Simulation summary

Ge1 Sb2 Se2 Te2, free-standing 2D crystal, uniaxial ΔL/L0 = -2% along the in-plane direction orthogonal to a shortest lattice vector by rVV10 (remark: doubtful) → me* 0.13 m_e
Al3 As1 Sb2 (space group No. 119) by SCAN → me* 0.17 m_e
Ag1 Ga1 Mg2 Se4 (space group No. 31) by optB86b-vdW → me* 0.15 m_e
B2O3-I by GLLB-SC (remark: doubtful) → me* 1.75 m_e
Al1 Ga1 La1 O6 Y1 (space group No. 146), +3% (0001) biaxial strain, out-of-plane dimension fixed by r2SCAN → me* 0.54 m_e
Ge1 O4 Sn1 (space group No. 12) by PBEsol → me* 0.42 m_e
Cs2 Se3 (space group No. 36) by GLLB-SC → me* 0.58 m_e
Bi1 I1 La1 Na1 (space group No. 123) by r2SCAN (remark: doubtful: the gap is so narrow that the bands may be inverted) → me* 0.10 m_e
Cd1 Pb3 Se2 Te2 (space group No. 160), sheared by +1.5% between the [11-20] and [1-100] axes by PBEsol (remark: doubtful) → me* 0.18 m_e
Ge1 O4 Si1 (space group No. 5), under uniaxial strain of -0.5% in the [001] direction by PBE+D3(BJ) → me* 0.65 m_e
Ge5 N8 Si1 (space group No. 6), (001) biaxial strain, ε = +0.8% by RPBE → me* 0.31 m_e
Ge5SnN8 (space group Pm) by r2SCAN → me* 0.23 m_e
Ge3 Hf2 O10 (space group No. 12) by LAK → me* 0.38 m_e
ferroelectric LiNbO3 (space group No. 161), -3% [1-100] uniaxial strain, lateral dimensions fixed by r2SCAN+D3(BJ) (remark: doubtful) → me* 1.14 m_e
O3 Sc1 Y1 (space group No. 194) by PBE → me* 0.54 m_e
Ge3 N8 Si3 (space group No. 146) by PBE → me* 0.36 m_e
B2 H8 Mg1 (space group No. 102), (100) biaxial strain, ε = -0.5% by r2SCAN+D4 → me* 0.59 m_e
Al1 N2 Sc1 (space group No. 123), sheared by +1.5% between the [100] and [001] axes by optB86b-vdW → me* 0.23 m_e
Cs1 Na1 Nb2 O6 (space group No. 123) by PBEsol → me* 0.38 m_e
N2 O3 Zr3 (space group No. 36) by PBE → me* 1.30 m_e
As1 B3 P2 (space group No. 44) by GFN1-xTB (tight binding) → me* 0.42 m_e
MgCdZnO3 (space group P3m1), +1.5% uniaxial strain along [1-100] by GLLB-SC → me* 0.26 m_e
ScAlO3 (space group I4/mcm) by MS2 → me* 1.21 m_e
In4 N5 Y1 (space group No. 87), (001) biaxial strain, ε = -1.5% by PBEsol → me* 0.13 m_e